monoclinic hafnium(IV) oxide, Nb-vacancy pair (Nb_Hf–Vac_O), charge -3, spin 1, on the O site with 3 Hf at a mean 2.08 Å, about C1 symmetry, nucleus: Hf with 6 O at 2.11 to 2.46 Å and 1 Nb at 2.78 Å, 2.78 Å from the atom with the most spin by HSE06 (remark: hardly checked against measurements for such a metal; the ground state is unsure; the isotropic part lacks core polarization) → isotropic hyperfine coupling constant of ¹⁷⁷Hf 63.4 MHz, axial part (A∥ − A_iso)/2 of the ¹⁷⁷Hf hyperfine tensor 4.02 MHz